Simulation summary

At the GGA-PBEsol level, BAl2N3 (Immm) shows a volume of 7 Å³ per atom. At the LDA level, CuAu-ordered InGaP2 (ε_biax = -2% in the (001) plane) shows a volume of 22 Å³ per atom.